{"formula": "α-alumina", "sg": "#167", "case": "silicon on the aluminum site neighboring an aluminum vacancy defect, charge +1, spin 3/2, about C3 symmetry, nucleus: Al with 6 O at 1.80 to 2.07 Å, 1.94 Å from the atom with the most spin, mean of 3 alike", "xc": "HSE06 hybrid DFT", "remark": "the ground state is unsure; the isotropic part lacks core polarization", "isotropic ²⁷Al HFCC [MHz]": -5.47, "²⁷Al dipolar hyperfine coupling b (A_∥ = a_iso + 2b) [MHz]": 0.47}
{"formula": "2H-aluminum nitride", "case": "carbon on the nitrogen site, charge 0, spin 1/2, about Cs symmetry, nucleus: Al with 3 N at 1.87 to 1.89 Å and 1 C at 2.03 Å, 2.03 Å from the atom with the most spin", "xc": "DD-PBE0 on HSE06 geometries", "remark": "the isotropic part lacks core polarization", "isotropic ²⁷Al HFCC [MHz]": 52.7, "²⁷Al dipolar hyperfine coupling b (A_∥ = a_iso + 2b) [MHz]": 17.6}
{"formula": "rutile tin dioxide", "sg": "#136", "case": "aluminum on the tin site neighboring an oxygen vacancy defect, charge +2, spin 1/2, about Cs symmetry, nucleus: Al with 5 O at 1.79 to 2.03 Å, part of the defect, 2.03 Å from the atom with the most spin", "xc": "r²SCAN on HSE06 geometries", "remark": "the isotropic part lacks core polarization", "isotropic ²⁷Al HFCC [MHz]": -16.6, "²⁷Al dipolar hyperfine coupling b (A_∥ = a_iso + 2b) [MHz]": 0.76}